First-principles data

According to PBE0-D3(BJ)/SMD//B3LYP-D4, Si–O bond cleavage in SiF$_{3}$-OSi(OH)$_{3}$ (a cluster model of SiO$_{2}$) by HF$_{2}$⁻ in aqueous solution (1 extra explicit H2O, etchant concentration 1 mol/L, stepwise via adduct) (remark: this method missed its lab check; the change with temperature is unreliable; with so few waters the barrier may be far off) has a log10 of the reaction rate per bond in 1/s from the Eyring equation at 80 °C with 1 M etchant of 6.2.

At the HSE level, a Si atom (bonded to 2 Si at 2.35 to 2.48 Å and 1 Ge at 2.40 Å; 2.1 Å from the defect's centre; 6.3 Å into the Si0.5Ge0.5 from the interface) at a Ge vacancy (charge 0; 4.9 Å into the Si0.5Ge0.5 from the interface) in a stack of coherently strained Si$_{0.5}$Ge$_{0.5}$ on (001) silicon (remark: one small model of the interface) shows a Si IAO charge (ground state) of 0.01 e.

At the r2SCAN-D4/SMD//B3LYP-D4 level, Si–Br bond scission via acid hydrolysis with H$_{3}$O⁺(aq) in the post-halogen-etch silicon model cluster Si(SiH$_{3}$)$_{3}$–Br (1 M etchant, 6 more waters treated explicitly, associative channel) (remark: this method missed its lab check; probably too high, as the hydronium must stay beside the bond) shows a largest free energy barrier at 25 °C measured from the reactants or any preceding minimum of 36.9 kJ mol⁻¹ and a log10 of the reaction rate per bond in 1/s from the Eyring equation at 25 °C with 1 M etchant of 6.3.

According to harmonic transition-state theory on rev-vdW-DF2, the reaction Al(CH3)(Cp)* → Al(CH3)* + (Cp)* on Al-terminated D023-ZrAl3(110) (remark: this method missed its lab check on barriers; no saddle, as the path falls straight to the products) has a log10(k$_{rev}$/s⁻¹) at 300 °C, per site at unit coverages of 10.1.

At the optB88-vdW//rev-vdW-DF2 level, the decomposition of surface-bound Rh(CH$_{2}$CHCH$_{2}$)$_{3}$ to surface-bound Rh(CH$_{2}$CHCH$_{2}$)$_{2}$(CH$_{2}$CHCH) and hydrogen adatom on Rh(100) (remark: the same calculation in rev-vdW-DF2 missed its lab check; a bond is so stretched that an adsorbate may be little more than its pieces; it probably has a faster way to split) shows an energy barrier for the surface reaction from the adsorbed initial state of 0.27 eV.

According to DD-PBE0 on HSE06 geometries, the germanium–oxygen complex ($\mathrm{Ge_{Al}}$–$\mathrm{O_{i}}$) in sapphire (Al$_{2}$O$_{3}$) (charge 0, spin 1/2, about C1 symmetry, nucleus: Ge with 6 O at 1.83 to 2.03 Å, part of the defect, 2.77 Å from the atom with the most spin) (remark: this charge is never the stable one) has a C$_{Q}$(⁷³Ge) of 32.7 MHz and an integrated spin magnetization in the atom's Voronoi volume of -0.006 electrons.

According to r2SCAN+rVV10 with HSE06 band edges, substitutional lanthanum on the lead site ($\mathrm{La_{Pb}}$) in rock-salt PbS (growth conditions chosen to minimise the dopant's formation energy, chemical potentials of -4.32 eV (La) and 0 eV (Pb) referenced to the elements) (remark: not checked against measurements) has a defect formation energy ΔH$_{D}$,q (q = +1, E$_{F}$ = E$_{V}$) of -0.49 eV and a formation energy with the Fermi level at midgap of -0.09 eV.

According to ωB97X-D3(BJ), the gas-phase protolysis MoH2Cp2 + CH3CH(CH3)OH → MoH(CH3CH(CH3)O)Cp2 + H2 has a r_Mo–O (new bond in product 1) of 2.03 Å, a MBO(Mo–O) for the new bond in the first product of 0.75, a Mo Hirshfeld charge (first product) of 0.49 e, a distance between the two newly bonded H atoms in the second product of 0.76 Å and a H–H Mayer bond order (newly formed bond, second product) of 1.00.

According to r2SCAN on HSE06 geometries, B on Al's site next to interstitial H in wurtzite AlN in P63mc (charge 0, spin 1/2, about Cs symmetry, nucleus: Al with 4 N at 1.87 to 1.90 Å, 4.78 Å from the atom with the most spin, mean of 2 alike) (remark: this charge is never the stable one; the isotropic part lacks core polarization) has a ²⁷Al isotropic hyperfine coupling constant of 14.9 MHz and a ²⁷Al dipolar hyperfine coupling b (A$_{∥}$ = a$_{iso}$ + 2b) of 0.84 MHz.

At the HSE level, Y on Zr's site next to interstitial H in ZrSiO4 in I41/amd (charge -1, spin 1/2, about C1 symmetry, nucleus: Y with 8 O at 2.22 to 2.50 Å, part of the defect, 3.74 Å from the atom with the most spin) (remark: hardly checked against measurements for such a metal; this charge is never the stable one; the isotropic part lacks core polarization) shows a ⁸⁹Y Fermi contact coupling a$_{iso}$ of 0.11 MHz and a ⁸⁹Y dipolar hyperfine coupling constant T (A∥ = A$_{iso}$ + 2T) of -0.07 MHz.

According to HSE06 ΔSCF on r2SCAN+rVV10 geometries, a C atom (in C5H2F6O2; bonded to 3 F and C; C-F 1.33 to 1.36 Å, C-C 1.54 Å) of reacted hexafluoroacetylacetone (enol) (inserted into a surface Si-Si bond) on 2×1-reconstructed Si(100) slab with both atoms of every dimer singly F-terminated (at a coverage of 0.85/nm²) (remark: not checked against measurements; other products may be lower) has a C 1s binding energy shift relative to gas-phase Hhfac (C bonded to 3 F and C, at 1.34, 1.34, 1.34 and 1.52 Å from its heavy neighbors) of -1.30 eV.

According to r²SCAN, the nitrogen–phosphorus complex ($\mathrm{N_{O}}$–$\mathrm{P_{Ge}}$) in quartz-type GeO$_{2}$ (lowest formation energy configuration for each q) (remark: not checked against measurements) has a V$_{rel}$ (q = 0) of -7.3 Å³, a biaxial strain coefficient of the formation energy, (001) plane, tensile strain positive, charge state q = 0 of 16 meV/%, a lowest slope of formation energy vs. tensile strain among defect orientations, uniaxial stress along [100], charge 0 of -6 meV/% and a strain derivative of the defect formation energy for uniaxial stress along [100] (tensile strain positive), charge state 0, maximum over defect orientations of 18 meV/%.

According to TASK on r2SCAN+rVV10 geometries, 2H-stacked MoS$_{2}$ (P63/mmc) in which osmium substitutes for 4.17% of the molybdenum atoms (impurity density 7.7×10²⁰ cm⁻³) (bulk van der Waals crystal, ordered neutral dopants, lattice fixed at undoped-host r2SCAN+rVV10 values, mm2 (C2v) site, without spin-orbit coupling) (remark: not checked against measurements; other states lie between the host-like edges; the band edge that is followed isn't the host's outermost in this method) has a calculated E$_{g}$(doped) − E$_{g}$(undoped), taken between host-like band edges of 0.089 eV.

At the RPBE level, a cluster of 3 Fe atoms on the bare RuO$_{2}$(110) surface (no reaction with the surface) (remark: the same calculation in r2SCAN+rVV10 missed its lab check; rests on an intact structure that is metastable against reacting with the surface; the slab's magnetism may be an artefact) shows an energy of the heaped or upright form relative to the flat-lying form of 1.13 eV.

According to ωB97X-D3(BJ), the reactant complex of the gas-phase protolysis Ru(NH2)F4 + NH3 → Ru(NH2)2F3 + HF (doublet) has a H–F separation for the bond created by the reaction of 2.45 Å and a MBO(H–F) for the bond formed during the reaction of 0.00.

At the optB88-vdW//rev-vdW-DF2 level, the reaction Al(CH3CH(CH2)CH3)* → Al* + CH3CH(CH2)CH3* on Al-terminated Ni2Al3(10-11) (remark: the same calculation in rev-vdW-DF2 missed its lab check) shows an energy barrier for the surface reaction from the adsorbed initial state of 0.92 eV.

At the r2SCAN with HSE06 band edges level, substitutional titanium on the indium site ($\mathrm{Ti_{In}}$) in Al1 In1 P2 in P$\bar{4}$m2, tetragonal (remark: this method missed its lab check) shows a highest thermodynamically stable charge state of 1 e and a lowest stable charge state of -1 e.

According to r2SCAN + Landauer transport, molybdenum at the Σ27 (115)[1$\bar{1}$0] symmetric tilt grain boundary in fcc Cu (sitting substitutionally on Cu positions, solute excess counted as 3.01 solute atoms per nm²) (remark: this method missed its lab check on pure metals' clean boundaries; may depend on the cell's size; may not be converged) has a Δγ$_{GB}$ (specific resistance change from the clean GB) of 0.396 fΩ m², a specific resistance (resistance × area) of 0.517 fΩ m², a 1 − T̄ (T̄ = mean electron transmission probability) of 36.9 % and a Landauer–Büttiker conductance per unit area of 0.7129 ×10¹⁵ S/m².

At the HSE06 on r2SCAN geometries level, a Ga atom (bonded to 5 O; 3.92 Å from the defect) at an O vacancy with one H 2.9 Å away (charge -1; as H on metal; the missing O was bonded to 2 In and 2 Ga; the metals nearest to the vacant site are Zn at 0.9 Å, In at 2.2 Å, In at 2.4 Å, Ga at 2.6 Å and Zn at 3.4 Å) in non-crystalline In–Ga–Zn oxide with [In]:[Ga]:[Zn] = 2:3:1 (remark: such values missed their lab check; a learned potential made the glass; metals trap two of the electrons, and in HSE06 such forms are almost never as stable as charge +1) shows a NQCC C_Q for Ga-71 of 15.7 MHz.

At the ωB97X-D3(BJ) level, gaseous SeCl(OSiMe3) (name: chloro(trimethylsiloxo)selenium) shows a zero-point energy E$_{ZP}$ of 3.200 eV.

According to HSE06 on r2SCAN geometries, wurtzite CdS (P63mc) with Al on 2.78% of the Cd sites (5.5×10²⁰ cm⁻³) (periodic array of neutral dopants, at the undoped r2SCAN+rVV10 lattice, no spin-orbit coupling) (remark: this method missed its lab check) has a BM shift (undoped host, RBA, same electron density n) of 1.106 eV, an optical effective mass of the undoped host in the rigid-band approximation at the same electron concentration of 0.358 m_e and an unscreened plasma energy of the undoped host in the rigid-band approximation at the same electron concentration of 1.46 eV.

According to r2SCAN+rVV10, a single W adatom on Ta(110) with Ir in a quarter of its top layer (remark: the added element's arrangement is assumed) has a ΔE for adatom–surface atom exchange of -0.510 eV.

At the PBEsol ΔSCF on r2SCAN+rVV10 geometries level, an N atom (in C6H20N4Ta; bonded to 2 H and Ta; accepting an H bond from O) of the adsorbed product of the step O-Ta(NMe2)4* + NH3 → O-Ta(NH2)(NMe2)3* + HNMe2 (earlier: Ta(NMe2)5 binds at O-H and loses NMe2 as HNMe2) on silanol-terminated SiO$_{2}$ (α-cristobalite, (101) face) with 4.9 single ≡Si–OH sites per nm² (at a coverage of 0.61/nm²) (remark: its lab check passed, but had no case like this; the product may have lower forms) shows a N 1s core-level binding energy (CLBE, from the surface's pre-adsorption vacuum level, aligned to one measured peak) of 403.52 eV.

At the LDA on r2SCAN+rVV10 geometries level, a substrate-free brookite-type TiO$_{2}$ film ((111) orientation, 4 cation layers) (4 adsorbed H$_{2}$O per face per 74 Å² surface unit cell, indices based on a 9.2 × 5.4 × 5.1 Å unit cell) (remark: the same calculation in r2SCAN+rVV10 missed its lab check) shows a surface formation energy (mean of both faces, relative to the crystal and free H2O at 0 K) of -0.21 J/m2 and a total-energy change on adsorption per H$_{2}$O added to the pristine slab (negative if stabilizing) of -1.537 eV.

At the r2SCAN molecular dynamics level, a recoiling P atom in InP in F-43m (bonded to 4 In, 144-atom cell at 0 K, kicked about 3° off [-1-1-1], 3° from pointing at a bonded neighbour, on a line that passes 0.1 Å from the In atom 2.5 Å ahead, one trajectory after a recoil of 17.2 eV) (remark: may be off, as a trajectory didn't conserve energy well) shows a time of maximum potential energy of 247.5 fs, a PKA displacement at the potential energy maximum of 3.51 Å, an In–In distance of closest approach in the simulation cell of 2.67 Å, an In–P distance of closest approach in the simulation cell of 1.60 Å and a P–P distance of closest approach in the simulation cell of 1.96 Å.

According to r2SCAN+rVV10, the Mo(110)/wz-Al$_{0.67}$Sc$_{0.33}$N(0001)/Mo(110) heterostructure under short-circuit conditions (8 cation planes thick, ordered alloy with zigzag chains of the rarer cation, bcc Mo strained to fit the film, single domain, with 1/3 O added for each outermost cation at its top interface, polarized away from the top interface, planes counted from the interface that the polarization points away from) (remark: not checked against measurements; an interface reacted) has an out-of-plane polar shift between the cation and anion sublattices at cation layer 1 of 0.94 Å, an out-of-plane polar shift between the cation and anion sublattices at cation layer 2 of 0.51 Å, an out-of-plane polar shift between the cation and anion sublattices at cation layer 3 of 0.51 Å, an out-of-plane polar shift between the cation and anion sublattices at cation layer 4 of 0.51 Å, an out-of-plane polar shift between the cation and anion sublattices at cation layer 5 of 0.51 Å and an out-of-plane polar shift between the cation and anion sublattices at cation layer 6 of 0.51 Å.

According to ωB97M-V//ωB97X-D3(BJ), the gas-phase dissociation SnCl3(hfac) → SnCl3 + hfac (hfac: hexafluoroacetylacetonato) (remark: not checked against measurements) has a bond dissociation energy (BDE) at 0 K of 3.03 eV.

At the r2SCAN on HSE06 geometries level, the aluminum–calcium complex ($\mathrm{Al_{Ga}}$–$\mathrm{Ca_{Ga}}$) in Ga1 N1 (charge +1, spin 1, about C1 symmetry, nucleus: Ga with 4 N at 1.92 to 1.96 Å, 4.05 Å from the atom with the most spin) (remark: the isotropic part lacks core polarization; in a test radical the isotropic part was over 25% off the all-electron value) shows a Fermi contact term for ⁶⁹Ga of -46.2 MHz and a Ga-69 dipolar hyperfine constant A$_{dip}$ (A∥ = A$_{iso}$ + 2A_dip) of 1.22 MHz.

According to rev-vdW-DF2, SiF$_{3}$I* on Si-terminated HfSi(210) (cell axes b < c < a) (remark: this method missed its lab check on binding energies) has a harmonic free energy of adsorption at 10 Pa and 200 °C of 0.52 eV, a harmonic free energy of adsorption at 10 Pa and 300 °C of 0.76 eV and a harmonic free energy of adsorption at 10 Pa and 400 °C of 1.00 eV.

At the PBE0-D3(BJ)//ωB97X-D3(BJ) level, gaseous GaMe3(thf) (name: trimethyl(tetrahydrofuran)gallium) (remark: not checked against measurements; the ion is at best metastable; a dipole-bound anion wouldn't show in this basis) shows an AEA (anion consists of loosely bound fragments) of -0.44 eV.

At the RPBE level, HBr adsorbed on bare Re(0001) (coverage 0.95 per nm², intact) (remark: at best metastable, as a reacted form is lower in r2SCAN+rVV10) shows a shortest Br_ads–Re_surf bond distance of 3.00 Å.

At the r²SCAN level, the substitutional-interstitial Cu-N pair (Cu on the Mo site) in Mo in Im$\bar{3}$m, cubic (108-site supercell, pair separation 1.92 Å, 4 common host neighbors, N coordinated by 5 Mo) shows a d$_{min}$(N-Mo) of 1.98 Å.